First-principles data

[DFT-PBEsol] tetragonal Mg6AgGa (I4/mmm): lowest Γ-point phonon frequency excluding acoustic modes (imaginary reported as negative) = 70.39 1/cm, ρ_ph(300 K) in the ab plane = 8.568 micro-ohm cm, phonon-limited resistivity along the c axis at room temperature = 7.710 micro-ohm cm, electron-phonon coupling parameter = 0.390, electronic mean free path at room temperature = 12.90 nm
[DFT-HSE06] rhombohedral LiK2BiF6 (R-3): m_e* = 1.61 m0
[DFT-PBEsol] tetragonal MgLa2 (I4/mmm): E_f = -0.04 eV per atom
[MACE-MPA-0 (machine-learned potential)] Rb2SiP2 (Ibam): G_H = 12.33 GPa, Young's modulus (Voigt–Reuss–Hill average) = 32.81 GPa, Poisson's ratio ν_H in the Hill approximation = 0.330, polycrystalline longitudinal sound velocity = 4.060 km/s, transverse elastic wave velocity in the polycrystal = 2.044 km/s, θ_D from elastic constants = 221.2 K